Simulation summary

When Ga3AlAsSb3 in P3m1 is calculated with PBEsol, the electronic density of states near the Fermi level (within about 0.2 eV) is 0.039 states/eV per atom, the Voigt–Reuss–Hill shear modulus is 30.82 GPa, the modulus of elasticity (Hill average) is 77.91 GPa, the elastic modulus C<sub>11</sub> is 98.47 GPa, the elastic modulus C<sub>12</sub> is 37.10 GPa and the elastic modulus C<sub>13</sub> is 25.95 GPa. We ran LDA on NbS<sub>2</sub> in R-3m, rhombohedral (-0.5% biaxial strain in the (0001) plane) and found that its electronic density of states near the Fermi level (within about 0.2 eV) is 0.612 states/eV per atom and its average Fermi velocity is 4.313 10⁵ m/s. We ran HSE06 on TaTiGe in Fmmm and found that its electronic density of states near the Fermi level (within about 0.2 eV) is 0.451 states/eV per atom. We ran rSCAN on LiSrZnF6 in P312 (+1.5% biaxial strain in the (0001) plane, other dimensions held) and found that its electronic density of states near the Fermi level (within about 0.2 eV) is 1.064 states/eV per atom. When RhNi<sub>2</sub>AgAl<sub>4</sub> in P4/mmm, tetragonal is calculated with SCAN, the electronic density of states near the Fermi level (within about 0.2 eV) is 0.421 states/eV per atom. We ran LDA on ZrMoS<sub>4</sub> in Pm, monoclinic (-1.5% biaxial strain in the (001) plane) and found that its electronic density of states near the Fermi level (within about 0.2 eV) is 0.612 states/eV per atom, its total energy per atom referenced to zero strain is 5.721 meV per atom and its average of the two in-plane principal stresses (tension taken as positive) is -3.499 GPa. When Pt<sub>5</sub>Pb<sub>3</sub> in Cmmm, orthorhombic is calculated with HSE06, the electronic density of states near the Fermi level (within about 0.2 eV) is 0.364 states/eV per atom. We ran r2SCAN on AgCu<sub>6</sub>Ge in P-6m2, hexagonal and found that its electronic density of states near the Fermi level (within about 0.2 eV) is 0.284 states/eV per atom. When TaWS<sub>3</sub>Te in P3m1, trigonal (+1% uniaxial strain along [1-100]) is calculated with TASK, the electronic density of states near the Fermi level (within about 0.2 eV) is 0.398 states/eV per atom. When Sr2CoO2Cl2 in I4/mmm is calculated with LDA, the electronic density of states near the Fermi level (within about 0.2 eV) is 0.842 states/eV per atom, the spin polarisation of the electronic states near the Fermi level is -88.93 % and the largest on-site spin moment is 1.926 μ_B. When Fe3Zn in P4/mmm is calculated with SCAN, the electronic density of states near the Fermi level (within about 0.2 eV) is 0.544 states/eV per atom, the average Fermi velocity is 4.624 10⁵ m/s, the spin polarisation of the electronic states near the Fermi level is -43.39 % and the largest on-site spin moment is 2.844 μ_B. When Ce<sub>2</sub>O<sub>2</sub>S in P-3m1, trigonal is calculated with LDA, the electronic density of states near the Fermi level (within about 0.2 eV) is 2.500 states/eV per atom, the spin polarisation of the electronic states near the Fermi level is 72.53 % and the largest on-site spin moment is 0.775 μ_B.